{"compound": "TaWIr2", "space_group": "Pmmm", "method": "DFT-r2SCAN", "reflectance (450 nm) [%]": 57, "reflectance (550 nm) [%]": 54, "reflectance (633 nm) [%]": 50, "reflectance (650 nm) [%]": 49}
{"compound": "LaY₂Rh₃", "space_group": "P3̄m1", "method": "DFT-r2SCAN", "reflectance (450 nm) [%]": 42, "reflectance (550 nm) [%]": 42, "reflectance (633 nm) [%]": 49, "reflectance (650 nm) [%]": 51}